Calculations on B2GaN2P (I-4m2) with PET-OMat-S (machine-learned potential) yield a modulus of rigidity (Hill average) of 151.6 GPa, an E_Hill of 360.0 GPa, an elastic constant C11 of 404.0 GPa, an elastic constant C12 of 36.41 GPa, an elastic constant C13 of 116.0 GPa and an elastic constant C33 of 390.2 GPa.

With DFT-r2SCAN, we obtain for Cu2AgNi3O6 (C2/m) (remark: doubtful: the cell is unstable against strain in DFT) a modulus of rigidity (Hill average) of 59.44 GPa, an E_Hill of 160.4 GPa, a Poisson's ratio (Hill) of 0.349, a longitudinal wave velocity of the polycrystalline aggregate of 6.026 km/s, a polycrystalline transverse sound velocity of 2.902 km/s and a θD from the mean sound velocity of 451.7 K.

Calculations on CaCu2Pd (R3m) with PET-OMat-S (machine-learned potential) yield a modulus of rigidity (Hill average) of 25.64 GPa, an E_Hill of 66.09 GPa, an elastic constant C11 of 123.0 GPa, an elastic constant C12 of 42.91 GPa, an elastic constant C13 of 19.83 GPa and an elastic constant C33 of 77.70 GPa.

With PET-OMAD-S (machine-learned potential), we obtain for AlAsGa2P2 (Cm) a modulus of rigidity (Hill average) of 41.38 GPa, an E_Hill of 104.7 GPa, a Poisson's ratio (Hill) of 0.265, an empirical-model Hv of 6.248 GPa, a longitudinal wave velocity of the polycrystalline aggregate of 5.697 km/s and a polycrystalline transverse sound velocity of 3.220 km/s.

Calculations on AlScSe3SrTe (Aem2) with PET-OMAD-S (machine-learned potential) yield a modulus of rigidity (Hill average) of 13.39 GPa, an E_Hill of 34.80 GPa, a Poisson's ratio (Hill) of 0.299, a longitudinal wave velocity of the polycrystalline aggregate of 3.272 km/s, a polycrystalline transverse sound velocity of 1.750 km/s and a θD from the mean sound velocity of 190.7 K.

Calculations on Al2GaN6Sc3 (P3m1) with PET-MAD-S 1.6 (machine-learned potential) yield a modulus of rigidity (Hill average) of 64.75 GPa, an E_Hill of 171.6 GPa, an elastic constant C11 of 261.3 GPa, an elastic constant C12 of 114.0 GPa, an elastic constant C13 of 127.6 GPa and an elastic constant C33 of 213.0 GPa.

With rVV10, we obtain for SbPO2F6 (P-1) a modulus of rigidity (Hill average) of 6.79 GPa, an E_Hill of 17.63 GPa and a Poisson's ratio (Hill) of 0.297.

Calculations on WVC (P-3m1) with PET-MAD-S 1.6 (machine-learned potential) yield a modulus of rigidity (Hill average) of 130.8 GPa, an E_Hill of 337.6 GPa, an elastic constant C11 of 478.1 GPa, an elastic constant C12 of 142.5 GPa, an elastic constant C13 of 172.5 GPa and an elastic constant C33 of 483.6 GPa.

Calculations on AsAuO4 (C2/c) with DFT-PBEsol (remark: doubtful: it relaxed to a cell whose proportions differ from the given one's by over 8%) yield a modulus of rigidity (Hill average) of 12.83 GPa, an E_Hill of 32.99 GPa, a Poisson's ratio (Hill) of 0.286, a longitudinal wave velocity of the polycrystalline aggregate of 2.691 km/s and a polycrystalline transverse sound velocity of 1.474 km/s.

With PET-MAD-S 1.6 (machine-learned potential), we obtain for CaSSeSn (Pmm2) a modulus of rigidity (Hill average) of 26.92 GPa, an E_Hill of 67.49 GPa, a Poisson's ratio (Hill) of 0.254, a longitudinal wave velocity of the polycrystalline aggregate of 4.337 km/s, a polycrystalline transverse sound velocity of 2.492 km/s and a θD from the mean sound velocity of 278.7 K.

With PET-OMAD-S (machine-learned potential), we obtain for Sn2GeSi (P3m1) a modulus of rigidity (Hill average) of 20.03 GPa, an E_Hill of 53.15 GPa, an elastic constant C11 of 74.16 GPa, an elastic constant C12 of 35.95 GPa, an elastic constant C13 of 35.44 GPa and an elastic constant C33 of 102.1 GPa.

With rVV10, we obtain for Br6HOs (C2/m) a modulus of rigidity (Hill average) of 6.30 GPa, an E_Hill of 16.82 GPa, a maximum site-projected spin moment of 1.466 μ_B and a Poisson's ratio (Hill) of 0.334.